| Compound | Case | Method | Length of the new Ge-Ge bond in the product [Å] |
|---|---|---|---|
| otherwise H-covered Si(110) | reaction GeCl3* + H* → GeCl2* + HCl(g) (elimination from an adsorbed fragment; the group's Cl leaves with the other site's H, and its Ge atom bonds to that site) at two bonded surface atoms (Ge-GeCl3 and Ge-H), 1.25 nm² cell | r²SCAN+rVV10 | 2.47 |